The reaction SiH3Me → SiH2Me* + H* (opening one of the surface's Si-Si bonds; SiH3Me = methylsilane) on H-terminated Si(110) (one H per top-layer Si atom) (1.25 nm² cell) was studied in r²SCAN+rVV10, where its Si-Si separation at the saddle point (bond formed in the reaction) equals 2.45 Å, its H–Si separation at the saddle point for the bond that forms equals 1.80 Å, its dTS(Si–H) of the bond cleaved in the reaction equals 1.96 Å, its Si-Si separation in the transition state, bond broken in the reaction equals 2.50 Å and its lower limit of the transition-state imaginary frequency equals 624 cm⁻¹.